DFT results

Co8Fe (I4/mmm); r2SCAN+rVV10; shear modulus μ: 112 GPa; elastic modulus: 285 GPa
BiAg3Se3 (P-31m); r2SCAN+rVV10; shear modulus μ: 18 GPa; elastic modulus: 50 GPa
Lu4TiN5 (Immm); DFT (r2SCAN); shear modulus μ: 161 GPa; elastic modulus: 381 GPa
Ba4GaO (P21/m); DFT (r2SCAN); shear modulus μ: 8 GPa; elastic modulus: 20 GPa
CaFeP (P4/nmm); DFT (r2SCAN); shear modulus μ: 55 GPa; elastic modulus: 132 GPa
Sn7CoZn8Cu16Se24S8 (P1); DFT (r2SCAN); shear modulus μ: 27 GPa; elastic modulus: 71 GPa
PbBaSi2O6 (P21); r2SCAN+rVV10; shear modulus μ: 27 GPa; elastic modulus: 67 GPa
Fe2YBaO5 (Pmma); r2SCAN+U; shear modulus μ: 62 GPa; elastic modulus: 163 GPa
beta-WB (Cmcm); DFT (r2SCAN); shear modulus μ: 209 GPa; elastic modulus: 525 GPa; vs measured: Young's modulus = 608 GPa (β, orthorhombic Bf CrB-type)
Na2NiH4 (I4/mmm); DFT (r2SCAN); shear modulus μ: 35 GPa; elastic modulus: 82 GPa
Er2Te4O11 (C2/c); DFT (r2SCAN); shear modulus μ: 44 GPa; elastic modulus: 107 GPa
RhNiSc (Imma); DFT (r2SCAN); shear modulus μ: 66 GPa; elastic modulus: 175 GPa